DFT results

r2SCAN predicts that Lu5NaS8 in C2/m has a mass per unit volume of 5.87 g/cm3, an energy above the convex hull of competing phases of 27 meV/atom and a crystal binding energy relative to isolated atoms of 5.55 eV atom⁻¹.
r2SCAN predicts that Pt3Rh2La in P6/mmm has a ΔEf of -0.65 eV atom⁻¹.
r2SCAN+U predicts that Fe2OF4 in Amm2 has a maximum local magnetic moment of 3.98 Bohr magnetons, a saturation magnetisation μ_0M_s of 0.00 T and an energy of the lowest non-ferromagnetic order relative to the ferromagnetic state of -176 meV per magnetic atom.
r2SCAN+U predicts that CoMoO5P in Pnnm has a maximum local magnetic moment of 2.49 Bohr magnetons, a saturation magnetisation μ_0M_s of 0.00 T and an energy of the lowest non-ferromagnetic order relative to the ferromagnetic state of -133 meV per magnetic atom.